Relaxed structures from a DFT study of Si at the coincidence interface of Ir(111) with TiN(001)

They can include metastable forms and reference structures, such as a clean host or a free molecule. Learned potentials proposed many of the starting structures, and made any amorphous part.

A periodic cell (Ir95N44SiTi44), relaxed in r2SCAN with the first 38 atoms held:
184
Lattice="-2.7187 9.4178 0 -10.8748 0 0 0.2571 1.3973 22.3014" pbc="T T T"
N -5.937 3.401 18.472
N -7.629 5.966 18.516
N -6.96 10.257 18.512
N -11.836 6.86 18.606
N -2.69 9.404 18.612
N -8.371 1.734 18.723
N -9.361 8.602 18.7
Ti -6.284 1.342 18.767
Ti -10.405 1.964 18.813
N -1.811 2.458 18.809
Ti -3.92 2.897 18.772
Ti -7.946 3.894 18.773
N -10.057 4.355 18.791
Ti -1.383 4.905 18.84
N -3.48 5.051 18.765
Ti -5.589 5.459 18.767
Ti -9.641 6.406 18.839
Ti -3.129 7.415 18.84
N -5.197 7.61 18.753
Ti -7.311 8.134 18.844
Ti -11.398 8.884 18.81
Ti -4.929 9.83 18.854
Ir -3.888 4.589 20.838
Ir -7.953 2.192 20.867
Ir -2.466 2.212 20.887
Ir -9.377 4.56 20.905
Ir -5.247 6.966 20.889
Ir -9.305 9.245 20.907
Ir -5.199 2.216 21.119
Ir -6.604 4.586 21.119
Ir -7.972 6.931 21.127
Ir -6.56 9.273 21.144
Ir -10.712 6.916 21.18
Ir -2.5 6.92 21.243
Ir -12.048 9.262 21.243
Ir -3.856 9.263 21.194
Ir -10.679 2.202 21.27
Ir -1.155 4.558 21.277
Ir -8.275 2.359 0.947
Ir -9.626 9.421 0.931
Ir -5.517 2.388 0.979
Ir -2.823 2.367 1.033
Ir -9.625 4.72 1.035
Ir -6.873 4.732 0.989
Ir -4.185 4.737 1.006
Ir -8.256 7.078 1.006
Ir -5.52 7.103 1.038
Ir -6.876 9.469 1.002
Ir -10.947 2.38 1.121
Ir -1.435 4.714 1.141
Ir -10.962 7.098 1.085
Ir -2.797 7.067 1.13
Ir -4.168 9.434 1.088
Ir -12.315 9.452 1.103
Ir -6.896 1.592 3.204
Ir -4.195 1.593 3.227
Ir -8.241 3.945 3.211
Ir -5.549 3.944 3.209
Ir -2.834 3.94 3.249
Ir -6.897 6.304 3.205
Ir -8.257 8.663 3.196
Ir -5.554 8.657 3.248
Ir -9.585 1.6 3.284
Ir -1.455 1.589 3.26
Ir -10.941 3.954 3.303
Ir -12.301 6.301 3.292
Ir -9.594 6.309 3.253
Ir -4.196 6.293 3.258
Ir -10.953 8.665 3.265
Ir -2.801 8.654 3.276
Ir -5.565 0.822 5.449
Ir -2.832 0.812 5.431
Ir -4.184 3.172 5.418
Ir -5.564 5.517 5.446
Ir -2.808 5.522 5.435
Ir -4.178 7.869 5.431
Ir -8.243 0.808 5.504
Ir -0.086 0.819 5.468
Ir -9.606 3.175 5.486
Ir -6.918 3.161 5.475
Ir -1.457 3.173 5.451
Ir -10.953 5.533 5.522
Ir -8.261 5.513 5.48
Ir -12.314 7.889 5.497
Ir -9.61 7.863 5.468
Ir -6.929 7.88 5.455
Ir -10.98 2.406 7.644
Ir -2.833 2.385 7.615
Ir -4.177 4.746 7.601
Ir -1.463 4.743 7.648
Ir -5.559 7.106 7.613
Ir -2.82 7.093 7.637
Ir -4.196 9.437 7.613
Ir -6.923 9.473 7.625
Ir -5.553 2.409 7.656
Ir -6.91 4.736 7.685
Ir -8.282 7.076 7.716
Ir -9.645 9.429 7.737
Ir -12.354 9.459 7.703
Ir -8.256 2.412 7.807
Ir -9.603 4.754 7.765
Ir -10.968 7.106 7.784
Si -6.8 1.551 9.685
Ir -4.192 1.595 9.841
Ir -1.476 1.595 9.831
Ir -2.8 3.962 9.829
Ir -4.199 6.305 9.822
Ir -5.594 8.652 9.816
Ir -9.755 1.543 9.896
Ir -10.998 3.925 9.868
Ir -5.472 4.002 9.85
Ir -6.889 6.313 9.874
Ir -1.535 6.294 9.873
Ir -2.897 8.644 9.861
Ir -8.257 8.697 9.9
Ir -9.644 6.308 10.244
Ir -10.979 8.793 10.223
Ir -8.094 3.593 10.331
Ti -1.75 2.659 12.14
Ti -3.432 5.134 12.109
Ti -5.123 7.584 12.115
Ti -8.384 1.651 12.297
Ti -5.832 3.307 12.298
Ti -10.182 4.228 12.27
Ti -7.608 5.973 12.28
Ti -11.899 6.86 12.288
Ti -9.33 8.565 12.307
N -11.454 8.956 12.338
Ti -2.785 9.54 12.266
Ti -6.843 10.111 12.253
N -8.02 3.843 12.404
N -9.732 6.384 12.366
N -6.293 1.261 12.482
N -7.223 8.049 12.541
N -4.796 9.816 12.548
N -10.546 2.176 12.554
N -3.799 2.996 12.565
N -1.359 4.695 12.595
N -5.497 5.537 12.564
N -3.074 7.217 12.577
N -5.906 3.397 14.444
Ti -8.044 3.835 14.44
Ti -6.271 1.24 14.483
N -8.397 1.691 14.457
Ti -10.517 2.113 14.529
Ti -3.745 2.946 14.484
N -10.122 4.273 14.524
Ti -1.344 4.735 14.537
Ti -5.507 5.505 14.473
N -7.636 5.954 14.453
Ti -9.746 6.396 14.458
N -11.845 6.834 14.472
Ti -3.081 7.3 14.496
Ti -7.241 8.09 14.48
N -9.369 8.533 14.46
Ti -11.484 8.956 14.492
N -2.699 9.405 14.47
Ti -4.796 9.827 14.494
N -6.887 10.24 14.457
N -1.723 2.544 14.586
N -3.434 5.105 14.593
N -5.157 7.674 14.555
Ti -5.917 3.377 16.548
N -6.304 1.268 16.607
Ti -8.387 1.686 16.586
N -3.811 2.974 16.64
N -8.031 3.83 16.578
N -5.531 5.546 16.636
Ti -7.659 6.018 16.582
N -9.737 6.417 16.606
Ti -11.818 6.872 16.612
N -7.272 8.104 16.64
Ti -9.364 8.577 16.58
N -11.464 8.984 16.615
Ti -2.722 9.404 16.624
Ti -6.9 10.193 16.591
N -10.502 2.143 16.698
Ti -1.714 2.559 16.747
Ti -10.13 4.246 16.688
N -1.338 4.677 16.721
Ti -3.438 5.132 16.692
N -3.086 7.252 16.684
Ti -5.177 7.66 16.667
N -4.814 9.806 16.674

A periodic cell (Ir95N44SiTi44), relaxed in r2SCAN with the first 38 atoms held:
184
Lattice="-2.7187 9.4178 0 -10.8748 0 0 0.2571 1.3973 22.3014" pbc="T T T"
N -5.937 3.401 18.472
N -7.629 5.966 18.516
N -6.96 10.257 18.512
N -11.836 6.86 18.606
N -2.69 9.404 18.612
N -8.371 1.734 18.723
N -9.361 8.602 18.7
Ti -6.284 1.342 18.767
Ti -10.405 1.964 18.813
N -1.811 2.458 18.809
Ti -3.92 2.897 18.772
Ti -7.946 3.894 18.773
N -10.057 4.355 18.791
Ti -1.383 4.905 18.84
N -3.48 5.051 18.765
Ti -5.589 5.459 18.767
Ti -9.641 6.406 18.839
Ti -3.129 7.415 18.84
N -5.197 7.61 18.753
Ti -7.311 8.134 18.844
Ti -11.398 8.884 18.81
Ti -4.929 9.83 18.854
Ir -3.888 4.589 20.838
Ir -7.953 2.192 20.867
Ir -2.466 2.212 20.887
Ir -9.377 4.56 20.905
Ir -5.247 6.966 20.889
Ir -9.305 9.245 20.907
Ir -5.199 2.216 21.119
Ir -6.604 4.586 21.119
Ir -7.972 6.931 21.127
Ir -6.56 9.273 21.144
Ir -10.712 6.916 21.18
Ir -2.5 6.92 21.243
Ir -12.048 9.262 21.243
Ir -3.856 9.263 21.194
Ir -10.679 2.202 21.27
Ir -1.155 4.558 21.277
Ir -8.269 2.354 0.948
Ir -9.621 9.417 0.938
Ir -5.51 2.383 0.979
Ir -2.813 2.36 1.039
Ir -9.62 4.714 1.038
Ir -6.872 4.725 1
Ir -4.175 4.73 1.022
Ir -8.251 7.075 1.014
Ir -5.518 7.095 1.039
Ir -6.871 9.464 1.006
Ir -10.939 2.376 1.132
Ir -1.423 4.712 1.143
Ir -10.954 7.095 1.091
Ir -2.787 7.07 1.137
Ir -4.16 9.431 1.091
Ir -12.306 9.453 1.11
Ir -6.89 1.588 3.212
Ir -4.185 1.589 3.235
Ir -8.226 3.94 3.21
Ir -5.543 3.935 3.215
Ir -2.831 3.935 3.249
Ir -6.89 6.298 3.217
Ir -8.252 8.654 3.206
Ir -5.543 8.65 3.25
Ir -9.578 1.602 3.308
Ir -1.442 1.582 3.267
Ir -10.924 3.94 3.321
Ir -12.292 6.29 3.302
Ir -9.586 6.299 3.269
Ir -4.187 6.283 3.255
Ir -2.79 8.641 3.276
Ir -10.943 8.663 3.283
Ir -2.815 0.798 5.432
Ir -4.183 3.161 5.442
Ir -5.55 5.503 5.449
Ir -2.795 5.51 5.444
Ir -4.159 7.857 5.428
Ir -10.947 0.819 5.493
Ir -8.234 0.81 5.531
Ir -5.557 0.814 5.47
Ir -6.909 3.156 5.485
Ir -1.445 3.158 5.465
Ir -10.937 5.522 5.529
Ir -8.25 5.503 5.494
Ir -12.303 7.879 5.504
Ir -9.604 7.87 5.518
Ir -6.911 7.873 5.454
Ir -9.609 3.151 5.601
Si -10.971 2.408 7.625
Ir -2.815 2.365 7.605
Ir -4.153 4.738 7.612
Ir -1.425 4.707 7.649
Ir -5.536 7.092 7.611
Ir -2.806 7.088 7.636
Ir -4.17 9.408 7.605
Ir -6.9 9.453 7.627
Ir -5.528 2.389 7.683
Ir -6.882 4.731 7.688
Ir -8.244 7.075 7.719
Ir -12.33 9.477 7.711
Ir -8.194 2.382 7.84
Ir -9.566 4.755 7.811
Ir -10.945 7.096 7.805
Ir -9.605 9.434 7.788
Ir -1.384 1.615 9.724
Ir -4.121 1.564 9.838
Ir -5.466 3.949 9.85
Ir -2.765 3.924 9.828
Ir -4.174 6.299 9.818
Ir -5.55 8.633 9.816
Ir -9.648 1.576 9.901
Ir -10.993 3.899 9.854
Ir -6.848 6.299 9.866
Ir -1.523 6.275 9.868
Ir -8.21 8.646 9.912
Ir -2.862 8.659 9.856
Ir -6.804 1.553 10.195
Ir -8.247 3.901 10.242
Ir -9.628 6.298 10.249
Ir -11.033 8.65 10.171
Ti -1.744 2.656 12.097
Ti -3.432 5.122 12.096
Ti -5.132 7.56 12.121
N -6.325 1.283 12.322
Ti -8.459 1.702 12.276
Ti -5.844 3.34 12.271
Ti -10.2 4.242 12.281
Ti -7.622 5.979 12.284
Ti -11.913 6.874 12.296
Ti -9.363 8.544 12.27
N -11.469 8.956 12.329
Ti -2.798 9.527 12.31
Ti -6.807 10.094 12.257
N -8.049 3.848 12.367
N -9.749 6.396 12.375
N -10.557 2.176 12.54
N -7.228 8.049 12.518
N -4.798 9.836 12.523
N -3.811 3.003 12.552
N -1.369 4.691 12.586
N -5.511 5.528 12.556
N -3.083 7.218 12.57
Ti -6.305 1.267 14.436
N -8.406 1.7 14.444
N -5.922 3.398 14.429
Ti -8.061 3.846 14.448
N -7.648 5.958 14.445
N -9.382 8.546 14.434
N -6.905 10.244 14.431
Ti -10.53 2.123 14.533
Ti -3.757 2.939 14.466
N -10.135 4.279 14.517
Ti -1.359 4.728 14.532
Ti -5.517 5.502 14.473
Ti -9.758 6.402 14.462
N -11.858 6.836 14.471
Ti -3.092 7.299 14.495
N -5.166 7.678 14.543
Ti -7.262 8.105 14.467
Ti -11.487 8.963 14.478
N -2.712 9.405 14.467
Ti -4.806 9.829 14.497
N -1.731 2.545 14.587
N -3.444 5.107 14.588
Ti -5.926 3.376 16.538
N -6.307 1.27 16.568
Ti -8.392 1.69 16.573
N -3.818 2.974 16.633
N -8.036 3.832 16.576
N -5.537 5.548 16.63
Ti -7.661 6.025 16.575
N -9.743 6.423 16.604
Ti -11.824 6.875 16.609
N -7.277 8.109 16.63
Ti -9.372 8.583 16.564
N -11.466 8.986 16.612
Ti -2.726 9.41 16.613
Ti -6.91 10.201 16.575
N -10.506 2.143 16.697
Ti -1.721 2.557 16.743
Ti -10.132 4.249 16.679
N -1.345 4.68 16.718
Ti -3.444 5.127 16.688
N -3.091 7.252 16.68
Ti -5.184 7.662 16.659
N -4.82 9.809 16.669

A periodic cell (Ir95N44SiTi44), relaxed in r2SCAN with the first 38 atoms held:
184
Lattice="-2.7187 9.4178 0 -10.8748 0 0 0.2571 1.3973 22.3014" pbc="T T T"
N -5.937 3.401 18.472
N -7.629 5.966 18.516
N -6.96 10.257 18.512
N -11.836 6.86 18.606
N -2.69 9.404 18.612
N -8.371 1.734 18.723
N -9.361 8.602 18.7
Ti -6.284 1.342 18.767
Ti -10.405 1.964 18.813
N -1.811 2.458 18.809
Ti -3.92 2.897 18.772
Ti -7.946 3.894 18.773
N -10.057 4.355 18.791
Ti -1.383 4.905 18.84
N -3.48 5.051 18.765
Ti -5.589 5.459 18.767
Ti -9.641 6.406 18.839
Ti -3.129 7.415 18.84
N -5.197 7.61 18.753
Ti -7.311 8.134 18.844
Ti -11.398 8.884 18.81
Ti -4.929 9.83 18.854
Ir -3.888 4.589 20.838
Ir -7.953 2.192 20.867
Ir -2.466 2.212 20.887
Ir -9.377 4.56 20.905
Ir -5.247 6.966 20.889
Ir -9.305 9.245 20.907
Ir -5.199 2.216 21.119
Ir -6.604 4.586 21.119
Ir -7.972 6.931 21.127
Ir -6.56 9.273 21.144
Ir -10.712 6.916 21.18
Ir -2.5 6.92 21.243
Ir -12.048 9.262 21.243
Ir -3.856 9.263 21.194
Ir -10.679 2.202 21.27
Ir -1.155 4.558 21.277
Ir -8.266 2.354 0.946
Ir -9.616 9.415 0.935
Ir -5.51 2.384 0.982
Ir -2.814 2.361 1.039
Ir -9.616 4.713 1.039
Ir -6.866 4.726 0.991
Ir -4.178 4.731 1.008
Ir -8.249 7.073 1.012
Ir -5.521 7.096 1.048
Ir -6.872 9.466 1.007
Ir -10.938 2.376 1.121
Ir -1.428 4.709 1.138
Ir -10.951 7.093 1.086
Ir -2.781 7.058 1.137
Ir -4.163 9.428 1.092
Ir -12.306 9.453 1.113
Ir -6.881 1.584 3.213
Ir -4.187 1.586 3.236
Ir -8.23 3.935 3.219
Ir -5.536 3.937 3.215
Ir -6.889 6.294 3.215
Ir -8.248 8.653 3.21
Ir -9.569 1.589 3.288
Ir -1.443 1.582 3.263
Ir -10.924 3.946 3.307
Ir -2.82 3.93 3.26
Ir -12.296 6.295 3.292
Ir -9.585 6.299 3.264
Ir -4.188 6.286 3.256
Ir -5.543 8.649 3.253
Ir -2.789 8.646 3.276
Ir -10.936 8.653 3.279
Ir -2.809 0.799 5.432
Ir -2.796 5.511 5.433
Ir -4.164 7.852 5.432
Ir -10.94 0.806 5.46
Ir -8.223 0.803 5.525
Ir -5.553 0.806 5.478
Ir -9.58 3.164 5.504
Ir -6.906 3.157 5.492
Ir -4.188 3.158 5.45
Ir -1.434 3.163 5.455
Ir -10.935 5.511 5.52
Ir -8.26 5.495 5.489
Ir -5.553 5.512 5.454
Ir -9.597 7.849 5.523
Ir -12.296 7.877 5.5
Ir -6.914 7.867 5.462
Ir -10.946 2.382 7.636
Ir -2.8 2.36 7.62
Ir -4.15 4.734 7.615
Ir -1.454 4.733 7.63
Ir -5.541 7.104 7.613
Ir -2.803 7.081 7.63
Ir -4.161 9.429 7.608
Ir -6.89 9.464 7.625
Ir -5.543 2.384 7.697
Ir -6.89 4.719 7.702
Ir -12.311 9.452 7.702
Ir -8.244 2.43 7.811
Ir -8.311 7.003 7.771
Ir -10.962 7.076 7.771
Ir -9.593 9.419 7.781
Si -9.477 4.752 8.041
Ir -4.118 1.577 9.835
Ir -1.414 1.596 9.826
Ir -10.956 3.949 9.831
Ir -2.76 3.937 9.831
Ir -4.163 6.297 9.818
Ir -5.54 8.644 9.815
Ir -2.851 8.657 9.842
Ir -9.634 1.571 9.905
Ir -5.446 3.953 9.863
Ir -12.378 6.272 9.866
Ir -6.827 6.304 9.873
Ir -8.198 8.653 9.913
Ir -6.791 1.555 10.192
Ir -8.18 3.885 10.249
Ir -9.585 6.346 10.248
Ir -11.028 8.666 10.182
Ti -1.743 2.669 12.113
Ti -3.435 5.125 12.1
Ti -5.13 7.565 12.119
N -6.331 1.289 12.319
Ti -8.463 1.719 12.278
Ti -5.839 3.345 12.283
Ti -10.185 4.259 12.269
Ti -7.617 5.982 12.307
Ti -11.912 6.873 12.29
Ti -9.357 8.553 12.275
N -11.466 8.955 12.329
Ti -2.795 9.545 12.275
Ti -6.802 10.096 12.257
N -8.054 3.856 12.378
N -9.751 6.388 12.377
N -7.228 8.055 12.518
N -4.797 9.825 12.535
N -10.56 2.201 12.559
N -3.807 3.004 12.557
N -1.368 4.699 12.591
N -5.508 5.531 12.559
N -3.082 7.223 12.569
Ti -6.306 1.271 14.439
N -8.407 1.703 14.449
N -5.92 3.401 14.432
N -7.647 5.963 14.449
N -9.382 8.549 14.433
N -6.903 10.247 14.432
Ti -10.528 2.126 14.536
Ti -3.755 2.94 14.472
Ti -8.063 3.85 14.459
N -10.134 4.286 14.529
Ti -1.355 4.737 14.534
Ti -5.515 5.504 14.479
Ti -9.759 6.406 14.47
N -11.858 6.84 14.473
Ti -3.088 7.302 14.492
N -5.165 7.679 14.548
Ti -7.262 8.109 14.471
Ti -11.488 8.968 14.477
N -2.709 9.41 14.465
Ti -4.801 9.83 14.5
N -1.731 2.549 14.589
N -3.442 5.111 14.591
Ti -5.924 3.376 16.539
N -6.306 1.271 16.569
Ti -8.392 1.693 16.577
N -3.817 2.976 16.635
N -8.036 3.834 16.58
N -5.536 5.549 16.632
Ti -7.662 6.027 16.575
N -9.743 6.425 16.608
Ti -11.824 6.878 16.611
N -7.277 8.111 16.632
Ti -9.371 8.588 16.564
N -11.467 8.987 16.611
Ti -2.724 9.407 16.618
Ti -6.91 10.2 16.577
N -10.507 2.146 16.699
Ti -1.721 2.56 16.745
Ti -10.135 4.252 16.686
N -1.345 4.681 16.721
Ti -3.443 5.131 16.689
N -3.09 7.255 16.679
Ti -5.182 7.664 16.659
N -4.819 9.81 16.671

A periodic cell (Ir96N44SiTi44), relaxed in r2SCAN with the first 38 atoms held:
185
Lattice="-2.7187 9.4178 0 -10.8748 0 0 0.2571 1.3973 22.3014" pbc="T T T"
N -5.937 3.401 18.472
N -7.629 5.966 18.516
N -6.96 10.257 18.512
N -11.836 6.86 18.606
N -2.69 9.404 18.612
N -8.371 1.734 18.723
N -9.361 8.602 18.7
Ti -6.284 1.342 18.767
Ti -10.405 1.964 18.813
N -1.811 2.458 18.809
Ti -3.92 2.897 18.772
Ti -7.946 3.894 18.773
N -10.057 4.355 18.791
Ti -1.383 4.905 18.84
N -3.48 5.051 18.765
Ti -5.589 5.459 18.767
Ti -9.641 6.406 18.839
Ti -3.129 7.415 18.84
N -5.197 7.61 18.753
Ti -7.311 8.134 18.844
Ti -11.398 8.884 18.81
Ti -4.929 9.83 18.854
Ir -3.888 4.589 20.838
Ir -7.953 2.192 20.867
Ir -2.466 2.212 20.887
Ir -9.377 4.56 20.905
Ir -5.247 6.966 20.889
Ir -9.305 9.245 20.907
Ir -5.199 2.216 21.119
Ir -6.604 4.586 21.119
Ir -7.972 6.931 21.127
Ir -6.56 9.273 21.144
Ir -10.712 6.916 21.18
Ir -2.5 6.92 21.243
Ir -12.048 9.262 21.243
Ir -3.856 9.263 21.194
Ir -10.679 2.202 21.27
Ir -1.155 4.558 21.277
Ir -8.257 2.351 0.941
Ir -9.606 9.407 0.923
Ir -5.491 2.383 0.962
Ir -2.799 2.354 1.031
Ir -9.608 4.702 1.022
Ir -6.853 4.724 0.982
Ir -4.166 4.725 1
Ir -8.239 7.068 1.004
Ir -5.505 7.09 1.033
Ir -6.855 9.461 0.994
Ir -10.936 2.369 1.119
Ir -1.417 4.708 1.13
Ir -10.942 7.086 1.071
Ir -2.776 7.055 1.125
Ir -12.296 9.448 1.092
Ir -4.149 9.424 1.081
Ir -6.863 1.58 3.169
Ir -4.167 1.577 3.211
Ir -8.212 3.93 3.199
Ir -5.516 3.923 3.195
Ir -2.805 3.92 3.247
Ir -9.568 6.288 3.237
Ir -6.868 6.284 3.2
Ir -4.167 6.27 3.245
Ir -10.923 8.646 3.245
Ir -8.224 8.647 3.187
Ir -5.525 8.634 3.236
Ir -9.554 1.592 3.264
Ir -1.43 1.57 3.252
Ir -10.908 3.938 3.298
Ir -12.276 6.278 3.281
Ir -2.768 8.634 3.261
Ir -10.924 0.802 5.437
Ir -8.229 0.795 5.438
Ir -5.505 0.795 5.422
Ir -2.79 0.789 5.421
Ir -4.155 3.137 5.429
Ir -1.415 3.146 5.441
Ir -8.233 5.469 5.445
Ir -5.525 5.482 5.427
Ir -2.77 5.49 5.428
Ir -4.136 7.847 5.402
Ir -6.881 7.868 5.434
Ir -9.558 3.146 5.504
Ir -6.872 3.134 5.454
Ir -10.907 5.505 5.509
Ir -12.272 7.866 5.474
Ir -9.566 7.855 5.45
Ir -2.777 2.349 7.604
Ir -10.928 2.363 7.64
Ir -5.492 2.363 7.647
Ir -4.135 4.709 7.591
Ir -1.411 4.713 7.644
Ir -8.159 7.012 7.631
Ir -5.505 7.059 7.565
Ir -2.767 7.054 7.607
Ir -4.132 9.406 7.564
Ir -9.579 9.559 7.607
Ir -6.861 4.697 7.671
Ir -10.953 7.078 7.729
Ir -12.28 9.431 7.686
Ir -6.893 9.405 7.727
Ir -8.21 2.376 7.779
Ir -9.548 4.726 7.843
Si -9.351 8.113 9.353
Ir -5.327 8.513 9.71
Ir -1.411 1.533 9.809
Ir -4.087 1.651 9.802
Ir -5.46 3.896 9.848
Ir -2.759 3.905 9.844
Ir -4.155 6.215 9.816
Ir -1.521 6.227 9.847
Ir -2.858 8.617 9.795
Ir -9.626 1.516 9.892
Ir -11.019 3.834 9.864
Ir -6.831 6.236 9.867
Ir -6.756 1.307 10.238
Ir -8.214 3.815 10.235
Ir -9.684 6.036 10.386
Ir -11.284 8.594 10.455
Ir -7.581 8.779 10.594
Ti -1.733 2.668 12.108
Ti -3.445 5.084 12.11
Ti -5.093 7.499 12.176
Ti -8.465 1.77 12.284
Ti -5.917 3.39 12.301
Ti -7.641 5.926 12.281
Ti -2.818 9.604 12.323
N -6.377 1.358 12.38
N -8.047 3.84 12.382
Ti -10.221 4.212 12.387
Ti -11.964 6.798 12.373
Ti -9.435 8.516 12.446
N -11.509 8.976 12.449
Ti -4.069 0.956 12.469
N -9.754 6.412 12.46
N -7.295 8.093 12.468
N -4.828 9.926 12.543
N -10.574 2.198 12.586
N -3.806 2.992 12.585
N -1.388 4.707 12.623
N -5.521 5.529 12.564
N -3.107 7.195 12.574
Ti -6.333 1.289 14.464
N -8.426 1.717 14.482
Ti -3.772 3.024 14.544
N -5.934 3.418 14.45
Ti -8.06 3.861 14.508
N -10.149 4.282 14.547
Ti -5.544 5.522 14.503
N -7.657 5.967 14.454
Ti -9.773 6.39 14.504
N -11.88 6.834 14.508
Ti -3.117 7.292 14.531
N -5.184 7.689 14.512
Ti -7.252 8.085 14.453
N -9.399 8.559 14.484
Ti -11.541 8.983 14.493
N -2.733 9.419 14.475
Ti -4.797 9.843 14.535
N -6.923 10.278 14.489
Ti -10.54 2.134 14.585
N -1.737 2.57 14.633
Ti -1.365 4.718 14.586
N -3.459 5.114 14.606
Ti -5.949 3.388 16.547
N -6.32 1.278 16.585
Ti -8.397 1.7 16.608
N -8.04 3.837 16.603
N -5.545 5.554 16.64
Ti -7.664 6.034 16.587
N -9.748 6.426 16.627
Ti -11.845 6.877 16.627
N -7.286 8.117 16.606
Ti -9.381 8.582 16.57
N -11.476 8.989 16.621
Ti -2.745 9.408 16.624
Ti -6.909 10.203 16.573
N -10.512 2.148 16.718
N -3.822 2.982 16.652
Ti -10.131 4.262 16.692
N -1.356 4.688 16.74
Ti -3.452 5.14 16.708
N -3.101 7.257 16.688
Ti -5.189 7.662 16.661
N -4.827 9.814 16.682
Ti -1.725 2.564 16.759

A slab (Ir96N44SiTi44), relaxed in r2SCAN with the first 38 atoms held:
185
Lattice="-2.7187 9.4178 0 -10.8748 0 0 0 0 32.82" pbc="T T F"
N -5.937 3.401 12.62
N -4.242 0.839 12.66
N -7.629 5.966 12.664
N -11.836 6.86 12.755
N -9.361 8.602 12.848
N -13.565 9.404 12.761
Ti -6.284 1.342 12.916
N -8.371 1.734 12.872
Ti -3.92 2.897 12.92
Ti -7.946 3.894 12.921
N -10.057 4.355 12.94
N -3.48 5.051 12.913
Ti -5.589 5.459 12.915
N -5.197 7.61 12.901
Ti -2.211 0.412 13.002
Ti -10.405 1.964 12.961
N -1.811 2.458 12.957
Ti -12.258 4.905 12.988
Ti -9.641 6.406 12.987
Ti -3.129 7.415 12.988
Ti -7.311 8.134 12.992
Ti -11.398 8.884 12.959
Ir -7.953 2.192 15.015
Ir -2.466 2.212 15.036
Ir -3.888 4.589 14.987
Ir -5.247 6.966 15.037
Ir -9.377 4.56 15.053
Ir -9.305 9.245 15.056
Ir -5.199 2.216 15.267
Ir -6.604 4.586 15.267
Ir -10.712 6.916 15.329
Ir -7.972 6.931 15.275
Ir -6.56 9.273 15.293
Ir -3.856 9.263 15.343
Ir -10.679 2.202 15.418
Ir -12.03 4.558 15.425
Ir -2.5 6.92 15.391
Ir -12.048 9.262 15.391
N -2.088 0.415 6.53
N -6.296 1.271 6.501
N -10.503 2.131 6.549
N -3.811 2.981 6.518
N -8.036 3.839 6.512
N -5.548 5.546 6.509
N -9.761 6.403 6.523
N -3.08 7.259 6.536
N -7.281 8.116 6.506
N -11.49 8.977 6.527
Ti -5.921 3.411 6.642
N -12.224 4.69 6.552
Ti -4.182 0.846 6.651
Ti -8.407 1.704 6.686
Ti -1.714 2.558 6.711
Ti -10.138 4.264 6.706
Ti -3.44 5.115 6.699
Ti -7.663 5.971 6.65
Ti -11.859 6.831 6.688
Ti -5.176 7.681 6.683
Ti -9.388 8.55 6.671
Ti -13.588 9.407 6.689
N -4.193 0.84 8.61
Ti -6.3 1.263 8.638
N -5.923 3.409 8.592
Ti -8.03 3.842 8.649
Ti -5.545 5.555 8.646
N -7.653 5.977 8.61
N -11.857 6.835 8.649
Ti -7.281 8.116 8.639
N -9.383 8.544 8.644
Ti -2.094 0.406 8.669
N -8.401 1.697 8.658
Ti -10.503 2.127 8.705
N -1.72 2.551 8.704
Ti -3.815 2.979 8.655
N -10.131 4.268 8.693
Ti -12.227 4.691 8.708
N -3.447 5.122 8.681
Ti -9.753 6.413 8.662
Ti -3.084 7.263 8.682
N -5.182 7.692 8.663
Ti -11.485 8.974 8.673
N -13.586 9.402 8.65
Ti -4.19 0.825 10.709
Ti -8.388 1.712 10.732
Ti -5.922 3.411 10.676
Ti -7.658 5.992 10.71
Ti -11.843 6.849 10.745
Ti -9.366 8.563 10.72
Ti -2.725 9.398 10.75
N -2.1 0.4 10.814
N -6.307 1.268 10.756
N -10.501 2.133 10.847
Ti -1.73 2.544 10.841
N -3.815 2.977 10.778
N -8.037 3.838 10.771
Ti -10.124 4.278 10.811
Ti -3.45 5.106 10.776
N -5.542 5.547 10.769
N -9.746 6.417 10.8
N -3.092 7.261 10.819
Ti -5.193 7.666 10.751
N -7.281 8.116 10.782
N -11.47 8.981 10.799
N -12.222 4.689 10.858
Ir -6.644 1.39 17.386
Ir -8.014 3.749 17.402
Ir -5.254 3.78 17.435
Ir -3.897 1.444 17.458
Ir -1.194 1.411 17.538
Ir -2.564 3.76 17.487
Ir -9.365 6.103 17.486
Ir -6.615 6.12 17.456
Ir -3.927 6.131 17.464
Ir -10.704 8.484 17.533
Ir -7.992 8.463 17.474
Ir -5.26 8.494 17.496
Ir -9.338 1.423 17.553
Ir -10.691 3.767 17.574
Ir -12.056 6.107 17.587
Ir -2.541 8.46 17.579
Ir -10.7 0.63 19.727
Ir -7.97 0.632 19.713
Ir -5.268 0.634 19.654
Ir -2.562 0.634 19.71
Ir -9.326 2.984 19.736
Ir -6.624 2.978 19.652
Ir -3.921 2.986 19.693
Ir -1.2 2.982 19.717
Ir -10.69 5.334 19.748
Ir -7.978 5.328 19.669
Ir -5.271 5.332 19.68
Ir -2.567 5.33 19.714
Ir -12.051 7.69 19.742
Ir -9.335 7.692 19.703
Ir -6.626 7.695 19.679
Ir -3.925 7.686 19.717
Ir -10.705 2.204 21.939
Ir -7.976 2.203 21.932
Ir -5.27 2.202 21.92
Ir -2.553 2.196 21.926
Ir -6.626 4.55 21.923
Ir -12.064 4.557 21.942
Ir -9.331 4.555 21.935
Ir -3.917 4.556 21.927
Ir -10.693 6.911 21.943
Ir -7.983 6.9 21.941
Ir -5.277 6.91 21.922
Ir -2.548 6.903 21.937
Ir -12.062 9.266 21.94
Ir -9.334 9.262 21.926
Ir -6.633 9.26 21.918
Ir -3.908 9.254 21.926
Ir -9.346 1.416 24.135
Ir -6.62 1.416 24.131
Ir -3.904 1.42 24.135
Ir -1.205 1.419 24.134
Ir -10.718 3.773 24.143
Ir -7.982 3.764 24.148
Ir -5.257 3.768 24.143
Ir -2.553 3.767 24.145
Ir -12.063 6.109 24.147
Ir -9.346 6.118 24.147
Ir -6.623 6.112 24.133
Ir -3.911 6.105 24.141
Ir -10.701 8.48 24.141
Ir -7.986 8.479 24.134
Ir -5.273 8.477 24.133
Ir -2.55 8.472 24.132
Ir -10.698 0.621 26.304
Ir -7.983 0.627 26.307
Ir -5.279 0.613 26.311
Ir -2.554 0.6 26.299
Ir -9.336 2.976 26.312
Ir -6.637 2.982 26.317
Ir -10.68 5.345 26.308
Ir -7.987 5.334 26.313
Ir -5.296 5.349 26.306
Ir -12.054 7.702 26.307
Ir -9.344 7.692 26.31
Ir -6.636 7.686 26.305
Ir -3.916 7.702 26.305
Ir -3.987 2.937 26.378
Ir -1.117 2.934 26.375
Ir -2.551 5.428 26.377
Si -2.549 3.769 28.029
